| crystal | space group | case | experiment | functional | remark | result |
|---|---|---|---|---|---|---|
| H6 Mn1 Pt1 | R-3 | - | - | TASK | - | magnetization M 0.0 Bohr magnetons per atom |
| Mg5 S1 Te4 | I-4m2 | - | - | r2SCAN | - | electron band mass 0.27 m_e |
| kesterite Cu2ZnGeTe4 | - | -0.5% equibiaxial strain in (110) | - | PBEsol | - | lowest ω_opt(Γ) (< 0 if imaginary) 52.25 cm-1 |
| Ba2 Hf1 O10 Si2 Zr1 | P-1 | - | - | MACE-MPA-0 (machine-learned potential) | - | V/N 15 A^3/atom |
| Ag1 Hf1 Zn4 | P4/mmm | - | - | PBEsol | - | B0 112 GPa |
| As1 Ga2 P1 | C2/m | - | GaP0.5As0.5 (alloy, F-43m): band gap = 2.05 eV | TPSSh | - | theoretical bandgap energy 1.0 eV |
| Al1 As4 Ga2 In1 | Pmm2 | - | - | HSE06 | - | longest As–neighbour distance in the first coordination sphere 2.610 angstrom |
| Fe2 O7 Sb2 | C2/m | lattice fixed to that of Fe2As2O7 | - | r2SCAN | doubtful: it relaxed to a cell whose proportions differ from the given one's by over 8% | lowest ω_opt(Γ) (< 0 if imaginary) -1022 cm-1 |